First-principles data

ZnAl4 (R-3m, #166)
functional: PET-OMat-S (machine-learned potential)
elastic stiffness c44: 23.18 GPa

MnPtGa (F-43m)
functional: r²SCAN
remark: not the ground state
density of states within about 0.2 eV of the Fermi energy: 0.647 states/eV per atom
avg. Fermi velocity vF: 5.431 10⁵ m/s
degree of spin polarisation around EF: -40.37 %
highest spin magnetic moment among all atomic sites: 4.065 Bohr magnetons

CuSbS2 (R3m), at 2 GPa
functional: r²SCAN
unit-cell edge length a: 3.655 Å
cell parameter along the c axis: 21.88 Å
theoretical density: 4.909 g/cm3
mean NN distance: 2.336 Å
shortest Sb–neighbor distance in the first coordination shell: 2.709 Å
d_max from Sb to its first coordination shell: 2.745 Å
experimental value: CuSbS2 (orthorhombic, Pnma) at ambient pressure: density = 4.98 g/cm³

CuRh2O4 (Fd-3m, #227), -1.5% uniaxial deformation along [110]
functional: GGA-PBEsol
theoretical density: 7.287 g/cm3
mean NN distance: 2.003 Å
shortest Rh–neighbor distance in the first coordination shell: 2.029 Å
d_max from Rh to its first coordination shell: 2.032 Å